Σ = 3 (22-1)/(001)[1-10] asymmetrical tilt boundary in CsCl-type RhAl; DFT-r2SCAN (remark: not checked against measurements); work of separation relative to the crystal's relaxed free surfaces 4.05 J m-2; bulk work of separation W_sep for the same planes as the GB 5.32 J m-2